First-principles data

[DFT-HSE06] ordered Ga₀.₂₅Al₁.₇₅O₃ in R-3, Va_Al, at (0.0, 0.5, 0.15), Wyckoff 18f: zero phonon line (electron capture at charge -2) = 5.05 eV, relaxation energy (electron capture at charge -2) = 1.48 eV, mean phonon energy (electron capture at charge -2) = 80 meV, lower bound on the Huang Rhys factor (electron capture at charge -2) = 18.6, classical barrier to nonradiative capture (electron capture at charge -2) = 2.14 eV, emission peak if radiative (electron capture at charge -2) = 3.57 eV
[r2SCAN with HSE06 band edges] Ca₄SiN₄ in P2₁/c, Nᵢ: unpaired electrons (charge +2) = 1, unpaired electrons (charge +1) = 2, unpaired electrons (charge 0) = 1, unpaired electrons (charge -1) = 0.00
[DFT-r2SCAN] monoclinic HfO2 in P21/c, Zr on Hf's site next to a vacancy of Hf (remark: the host may rearrange around Zr_Hf–v_Hf(0); the host may rearrange around v_Hf(0)): binding energy (positive if they attract) (Zr_Hf(0) + v_Hf(0) → Zr_Hf–v_Hf(0)) = 0.04 eV
[DFT-r2SCAN] VRhAs(210) in Pnma, top layer As, then V: outer atoms move out from slab middle (As) = 0.05 Å
[DFT-HSE06] ordered Hf₀.₅Zr₀.₅O₂ in Pc, Ta_Hf–Si_Hf complex, ordered arrangement of the alloy atoms (remark: some electrons of Si_Hf–Ta_Hf(-2) may be the host's own; some electrons of Si_Hf–Ta_Hf(-4) may be the host's own; Si_Hf–Ta_Hf(-4) may not be converged): transition level above valence band (-2/-4) = 5.33 eV, transition level below conduction band (-2/-4) = 0.26 eV
[DFT-HSE06] C7H4N3OTl in P-1: computed layer band gap = 2.88 eV
[r2SCAN with HSE06 band edges] CsNbB2O6 in Pmn21, Ti on Nb's site: emission width at 300 K (electron capture at charge 0) = 0.81 eV
[DFT-r2SCAN] (YₓCa₁₋ₓ)₂Ru₂O₇ (x = 0.875) in Fd-3m, random solid solution: volume = 11.9 Å³ per atom
[DFT-r2SCAN] AgCu₂PS₄ in Pmn2₁, Va_Ag⁰, in the silver-rich limit: unrelaxed formation energy = 0.45 eV
[DFT-r2SCAN] Ca₃AuAl₃Si₂(10-11) in P-62m, top layer half a layer of Al, then Ca: mean surface energy = 1.19 J/m², mean tensile surface stress averaged over directions = 0.7 N/m
[DFT-r2SCAN] La2O3 in P-3m1, Be migration by the interstitial mechanism, hexagonal, charge +2 (remark: The lowest form's or the saddle's largest moves, in the smaller cell and then in HSE06, add up to over 0.8 Å, so HSE06's value is less sure; At the lowest form, HSE06 distorts the whole of the smaller supercell about twice as far as r2SCAN does): migration barrier (within the (0 0 1) plane) = 0.75 eV, upper bound on the migration barrier (in all three dimensions) = 1.69 eV
[DFT-r2SCAN] Co₂Mn₀.₅V₀.₅Al in Fm-3m, random solid solution: mean nearest neighbour distances (Co–Mn) = 2.49 Å, mean nearest neighbour distances (Co–V) = 2.44 Å
[r2SCAN+U+rVV10] C14H30CoN2O16 in P-1, (100) surface, ending in O over O and CH4O: outer atoms move out from slab middle (O) = -0.19 Å
[r2SCAN+rVV10] CdZn₄Te₄Se(152) in Imm2, top layer CdSe, then Zn₄Te₄, from the bulk band edges: ionization potential = 5.44 eV
[DFT-HSE06] Y₄GeO₈ in Pnma, Sb_Ge: transition level above valence band (+1/0) = 2.33 eV, transition level below conduction band (+1/0) = 2.67 eV, transition level above valence band (0/-1) = 2.36 eV, transition level below conduction band (0/-1) = 2.64 eV
[DFT-HSE06] Ag₂CdSiTe₄ in I-42m, Va_Si (remark: further charges may be stable): transition level above valence band (+2/-1) = 0.64 eV, transition level below conduction band (+2/-1) = 0.47 eV, transition level above valence band (-1/-2) = 0.67 eV, transition level below conduction band (-1/-2) = 0.44 eV, transition level above valence band (-2/-3) = 0.96 eV, transition level below conduction band (-2/-3) = 0.15 eV
[r2SCAN with HSE06 band edges] cesium hydroxide in Pnma, Ba_Cs, at the chemical potential limit most favorable to the defect: formation energy with Fermi level at valence band top (charge +1) = -2.82 eV
[r2SCAN+rVV10] HfₓZr₁₋ₓSe₃ (x = 0.65) in P2₁/m, random solid solution: volume = 23.8 Å³ per atom
[r2SCAN with HSE06 band edges] K₃MnCrO₈ in R3m, Oᵢ, chemical potentials set by the host's decomposition products: formation energy with Fermi level in mid gap = 1.06 eV
[r2SCAN with HSE06 band edges] LaBiCu₂O₂Se₂ in P4mm, Hᵢ, at the chemical potential limit most favorable to the defect: formation energy with Fermi level at valence band top (charge +1) = 0.65 eV, formation energy with Fermi level at valence band top (charge 0) = 1.66 eV, formation energy with Fermi level at valence band top (charge -1) = 3.08 eV
[DFT-HSE06] iron antimonate(111) in Cmmm, top layer 2 O, then FeSb, from the bulk band edges: electron affinity = 5.11 eV
[r2SCAN with HSE06 band edges] Al₁₇O₂₁N₃ in P1, N_Al, Wyckoff position 1a at (0.74, 0.37, 0.51), chemical potentials most favourable to the defect (remark: further charges may be stable): formation energy with Fermi level in mid gap = 6.85 eV
[DFT-r2SCAN] La₆FeGe₂S₁₄(10-10) in P3, top layer S, then S, La, GeS, LaS, S, La, S, S and Fe, from the bulk band edges: ionization potential = 4.98 eV
[DFT-r2SCAN] CuAl(101) in Pmma, top layer Al, then Cu: tensile surface stress averaged over directions = 2.3 N/m